Simulation summary

Al2S2Te (No. 109) by AK13 => hole eff. mass (directional harmonic avg.) 3.067 m_0
ordered Rb0.8K0.2H (No. 166), -3% biaxial strain in the (0001) plane, other dimensions held by r2SCAN meta-GGA => frequency of the lowest Γ-point optical mode (negative values denote imaginary frequencies) 36.27 cm⁻¹, average electronic part of the relative permittivity 2.683, directionally averaged long-wavelength refractive index 1.638, refractive index difference n_e − n_o 0.003